{"compound": "Pt4Pd5Ge4", "space_group": "P-1, no. 2", "method": "MS2", "density of states within about 0.4 eV of the Fermi level [states/eV per atom]": 0.338}
{"compound": "InAl7N8", "space_group": "Pm", "system": "C substituting for N (site 2 of 8), 1 in 16", "method": "HSE06", "net spin moment of the cell [μB]": 1, "largest spin moment on one atom [μB]": 0.354}
{"compound": "BaFe2C2", "space_group": "I4/mmm", "system": "neutral Fe vacancy, 25-atom cell", "method": "PBEsol", "density of states within about 0.4 eV of the Fermi level [states/eV per atom]": 0.599}
{"compound": "CsBeBr3", "space_group": "Cmc21", "system": "Te substituting for Br (next to 2 Be), 1 in 18", "method": "r2SCAN", "lattice constant a [Å]": 7.542, "lattice constant b [Å]": 14.71, "lattice constant c [Å]": 6.327, "mean distance from the doped site to its 2 nearest neighbours [Å]": 2.449, "change in volume per atom [%]": 3.334}
{"compound": "Ag2HgSiS3Te", "space_group": "Cm", "system": "(010) surface, 11.9 Å film", "method": "PBEsol", "surface energy [J/m²]": 0.3}
{"compound": "YSc2AlN4", "space_group": "R-3m, no. 166", "system": "neutral Sc_{Y}, 32-atom cell", "method": "r2SCAN", "mean outward shift of the defect site's first shell of neighbours [Å]": -0.063, "largest shift of a host atom [Å]": 0.063}
{"compound": "La8P3Se5", "space_group": "R-3m, no. 166", "system": "neutral Va_{Se} (site 1 of 3), 32-atom cell, from the pure elements", "method": "r2SCAN", "defect formation energy [eV]": 5.1}
{"compound": "NaLiNb2Se4", "space_group": "P-3m1, no. 164", "system": "neutral Va_{Nb}, 32-atom cell, from the pure elements", "method": "HSE06", "remark": "doubtful: it includes the strain energy of another functional's geometry", "defect formation energy [eV]": 4.4}
{"compound": "VMo2NbSe8", "space_group": "P-6m2, no. 187", "system": "P_{Se} (site 4 of 4), 1 in 24", "method": "HSE06+D3(BJ)", "remark": "doubtful: the cells may be in different spin or electronic states, so their differences needn't come from the stated change", "density of states within about 0.4 eV of the Fermi level [states/eV per atom]": 0.188, "spin polarisation near the Fermi level [%]": 5.23, "net spin moment of the cell [μB]": 3.015}
{"compound": "CsRb3Cd4O2Se4", "space_group": "P1, no. 1", "method": "r2SCAN", "energy of formation [eV per atom]": -1.2}
{"compound": "Ta7Mo", "space_group": "I4/mmm", "method": "SevenNet-0 (machine-learned potential)", "elastic constant C44 [GPa]": 13.81, "Poisson's ratio (Hill average)": 0.458, "longitudinal speed of sound in a polycrystal [km/s]": 3.805, "transverse speed of sound in a polycrystal [km/s]": 1.064, "elastic Debye temperature [K]": 138.1}
{"compound": "VAlO3 (100) surface", "space_group": "P21/m, no. 11", "system": "9.8 Å film", "method": "HSE06", "remark": "not the ground state", "ionization potential [eV]": 6.1}
{"compound": "RbAuCdS2", "space_group": "Pcca, no. 54", "method": "HSE06", "energy of formation [eV per atom]": -0.8}
{"compound": "Sc3Sb2S", "space_group": "P-3m1, no. 164", "method": "PBEsol", "density of states within about 0.2 eV of the Fermi level [states/eV per atom]": 0.349}
{"compound": "Ga2SiSe (110) surface", "space_group": "I-42d, no. 122", "system": "6.0 Å film", "method": "HISS", "theoretical smallest direct gap [eV]": 1.058}
{"compound": "ThCrS3", "space_group": "Pnma, no. 62", "method": "r2SCAN", "remark": "not the ground state; doubtful", "volume [Å³ per atom]": 21}
{"compound": "MnGa4Al", "space_group": "I4/mcm, no. 140", "system": "neutral Al_{Mn}, 24-atom cell, from the pure elements", "method": "HSE06", "remark": "doubtful: it includes the strain energy of another functional's geometry", "defect formation energy [eV]": 0.5}
{"compound": "TiNi7", "space_group": "P-6m2", "method": "LDA", "density of states within about 0.4 eV of the Fermi level [states/eV per atom]": 1.369, "spin polarisation near the Fermi level [%]": -24.83, "largest spin moment on one atom [μB]": 0.358}
{"compound": "VMoP2 (10-10) surface", "space_group": "P-3m1, no. 164", "system": "5.4 Å film", "method": "r2SCAN", "density of states within about 0.2 eV of the Fermi level [states/eV per atom]": 0.656}
{"compound": "4Hc-tantalum diselenide", "system": "Sn_{Ta} (site 1 of 2), 1 in 12", "method": "r²SCAN+D3(BJ)", "substitution energy [eV]": 3.5}
{"compound": "Ti2Ge (101) surface", "space_group": "P4/nmm, no. 129", "system": "9.7 Å film", "method": "HSE06", "theoretical band gap [eV]": 0.0}
{"compound": "Cr2Rh3Zn (110) surface", "space_group": "P4/mmm, no. 123", "system": "6.3 Å film", "method": "HSE06", "net moment [μB per atom]": 1.1}
{"compound": "BaPd2Au (10-10) surface", "space_group": "R-3m, no. 166", "system": "8.0 Å film", "method": "r²SCAN+SOC", "surface energy [J/m²]": 1.1}
{"compound": "Ti2MoCo", "space_group": "P4/mmm, no. 123", "system": "Mn_{Co}, 1 in 8", "method": "PBEsol", "substitution energy [eV]": 0.5}
{"compound": "U2Ni2In (100) surface", "space_group": "P4/mbm, no. 127", "system": "3.7 Å film", "method": "r2SCAN", "remark": "doubtful", "work function [eV]": 2.5}
{"compound": "YZnGeN3", "space_group": "Cc, no. 9", "system": "Ga_{Ge}, 1 in 6", "method": "r²SCAN+D3(BJ)-ATM", "net spin moment of the cell [μB]": 1, "largest spin moment on one atom [μB]": 0.376}
{"compound": "Ta2Nb2SeS11", "space_group": "Pm, no. 6", "method": "r²SCAN+D3(BJ)", "onset of strong absorption (10 per μm) [eV]": 1.343, "reflectance at 589 nm [%]": 42.27, "refractive index at 589 nm": 4.406, "extinction coefficient at 589 nm": 1.141, "refractive index at 193 nm": 1.760, "extinction coefficient at 193 nm": 2.258}
{"compound": "Au2Ag6Sb", "space_group": "Immm, no. 71", "method": "PBEsol", "theoretical band gap [eV]": 0.0}
{"compound": "Mn3Ge", "space_group": "R-3m, no. 166", "method": "r2SCAN", "lattice constant a [Å]": 5.347, "lattice constant c [Å]": 6.551, "density [g/cm³]": 7.291, "mean distance to the nearest neighbour [Å]": 2.674, "mean distance from Ge to its 12 nearest neighbours [Å]": 2.674}
{"compound": "brownmillerite-type dicalcium aluminate", "system": "Pd_{Ca}, 1 in 8", "method": "PBEsol+U", "theoretical gap between filled and empty levels [eV]": 0.491}
{"compound": "Ca2FeReO6 (010) surface", "space_group": "P21/c, no. 14", "system": "11.1 Å film", "method": "vdW-DF2", "remark": "doubtful", "density of states within about 0.2 eV of the Fermi level [states/eV per atom]": 0.290, "spin polarisation near the Fermi level [%]": -73.10, "largest spin moment on one atom [μB]": 3.356}
{"compound": "Ti4Ga2Sn3Ge3", "space_group": "Cm", "method": "r2SCAN", "mean distance from Ge to its 12 nearest neighbours [Å]": 2.978, "mean distance from Sn to its 12 nearest neighbours [Å]": 3.002}